Simulation summary

When the recoil ejection of Cl from the surface of hydrogen-terminated silicon (100)-(2×1) with singly capped dimer atoms and 1.7 × 10¹⁴ cm⁻² of chlorine in place of hydrogen (one trajectory with 5.013 eV imparted along the outward normal to the topmost atom, Cl, held to the surface by 1 Cl-Si bond, 1.18 nm² surface cell at 0 K) is calculated with r2SCAN molecular dynamics, the max. Cl restoring force is 2.59 eV/Å, the upward displacement of the Cl atom at maximum force is 0.60 angstrom, the ejection angle from the surface normal as the Cl clears the surface is 18 degrees, the parallel kinetic energy E∥ of Cl on clearing the surface is 0.06 eV, the kinetic energy Ek of the slab as the chlorine atom comes free of the surface is 0.32 eV and the displacement of the most displaced slab atom as the chlorine atom clears the surface is 0.27 angstrom.
When the recoil ejection of Cl from the surface of initially bare Ru(0001), then modified (added Cl: 1.3 per nm²) (kick along the outward normal to the Cl atom, which has 3 Cl-Ru bonds to the surface and is outermost, 0.76 nm² cell at 0 K, one trajectory after a recoil of 4.048 eV) is calculated with r2SCAN molecular dynamics, the max. Cl restoring force is 2.05 eV/Å, the upward displacement of the Cl atom at maximum force is 0.67 angstrom, the ejection angle from the surface normal as the Cl clears the surface is 0 degrees, the parallel kinetic energy E∥ of Cl on clearing the surface is 0.00 eV, the kinetic energy Ek of the slab as the chlorine atom comes free of the surface is 0.03 eV and the displacement of the most displaced slab atom as the chlorine atom clears the surface is 0.07 angstrom.
When the recoil ejection of Cl from the surface of Cl-modified W(110) (7.1 Cl nm⁻² added to the bare surface) (4.3 eV Cl recoil perpendicular to and away from the surface, outermost site, 3 Cl–W surface bonds, cell area 0.85 nm², 0 K, one run) is calculated with r2SCAN molecular dynamics (remark: the fragment may still share charge with the slab where its flight was stopped), the max. Cl restoring force is 1.87 eV/Å, the upward displacement of the Cl atom at maximum force is 0.59 angstrom, the ejection angle from the surface normal as the Cl clears the surface is 9 degrees, the parallel kinetic energy E∥ of Cl on clearing the surface is 0.02 eV, the kinetic energy Ek of the slab as the chlorine atom comes free of the surface is 0.12 eV and the displacement of the most displaced slab atom as the chlorine atom clears the surface is 0.18 angstrom.